Simulation summary

## F8SrY2 [P4/mmm], O replacing F, 1-in-24 replacement
HSE results
energy of substitution: 3.97 eV

## MoNb14Rh [P4/mmm], W replacing Nb (site 1 of 5), 1-in-28 replacement
HSE results
energy of substitution: -0.03 eV

## Co2HfSi2 [I4/mmm], Ga replacing Co, 1-in-10 replacement
HSE results
energy of substitution: 1.86 eV

## Al6Cu7 [R-3m], Co replacing Cu (12-fold site), 1-in-28 replacement
r²SCAN results
remark: doubtful
energy of substitution: -0.17 eV

## Au3BiCa2 [P6/mmm], Na replacing Ca (next to 12 Au and 2 Ca), 1-in-12 replacement
r²SCAN results
energy of substitution: 1.83 eV

## Cd3SeTe3Zn [Pmm2], Ga replacing Cd (next to 1 Se and 3 Te), 1-in-12 replacement
LDA results
remark: doubtful: it includes the strain energy of another functional's geometry
energy of substitution: 0.63 eV

## BaLa2Se3 [P-3m1], Te substituting for Se (next to 3 Ba and 3 La), 1 in 12
MS-PBEl results
remark: doubtful: it includes the strain energy of another functional's geometry
energy of substitution: 0.78 eV

## MnFeNi6 [P4/mmm], Co substituting for Ni (next to 2 Fe, 2 Mn and 8 Ni), 1 in 24
r²SCAN results
energy of substitution: 0.22 eV

## inverse Heusler AlCoFe2, Ge replacing Al, 1-in-8 replacement
SOGGA results
remark: doubtful: it includes the strain energy of another functional's geometry
energy of substitution: -0.09 eV

## 2H-Se2Ta, Fe replacing Ta, 1-in-8 replacement
TM results
remark: doubtful: it includes the strain energy of another functional's geometry
energy of substitution: 1.58 eV

## As2GaIn2Sb [Pmm2], Sn replacing Ga (next to 4 As), 1-in-4 replacement
LDA results
energy of substitution: 0.76 eV

## In2N6Sc3Y [Pm], Pb replacing In (site 2 of 2), 1-in-4 replacement
r2SCAN+SOC results
remark: doubtful: it includes the strain energy of another functional's geometry
energy of substitution: 3.16 eV

## BaSbSe2F [P21/c], Na substituting for Ba, 1 in 8
rev-vdW-DF2 results
remark: doubtful: it includes the strain energy of another functional's geometry
energy of substitution: 4.04 eV

## CuAl2-type FeGe2, Co replacing Fe, 1-in-8 replacement
PET-OMat-S (machine-learned potential) results
energy of substitution: -0.04 eV

## InPd2 [Pnma], Pt replacing Pd (site 1 of 2), 1-in-16 replacement
GGA-PBEsol results
energy of substitution: 0.16 eV

## AgCu2PS4 [I-42m], Cd replacing Cu, 1-in-8 replacement
r²SCAN results
energy of substitution: 1.13 eV

## Cu6Zn [R-3], Hg replacing Zn, 1-in-4 replacement
SevenNet-l3i5 (machine-learned potential) results
energy of substitution: 1.21 eV

## GeNiSr2 [R3m], Zn replacing Ge, 1-in-7 replacement
LDA results
remark: doubtful: it includes the strain energy of another functional's geometry
energy of substitution: 1.17 eV

## CuLa2S5Sb [Ima2], Bi replacing Sb, 1-in-4 replacement
GGA-PBEsol results
remark: doubtful: it relaxed to a cell whose proportions differ from the given one's by over 8%
energy of substitution: 0.01 eV

## chalcopyrite ZnGeAs2 [I-42d], P substituting for Zn, 1 in 16
GGA-PBEsol results
remark: doubtful
energy of substitution: 2.48 eV

## Ge2NiZr2 [C2/m], Co replacing Ni, 1-in-6 replacement
HSE results
energy of substitution: 0.80 eV

## D022 TiAl3 [I4/mmm], As substituting for Al (site 1 of 2), 1 in 27
r²SCAN results
energy of substitution: -0.22 eV

## rocksalt SnTe, Zr replacing Sn, 1-in-16 replacement
TM results
remark: doubtful: it includes the strain energy of another functional's geometry
energy of substitution: 0.03 eV

## L21 AlCu2Ti, Li replacing Al, 1-in-8 replacement
r²SCAN results
remark: doubtful: it includes the strain energy of another functional's geometry
energy of substitution: 1.12 eV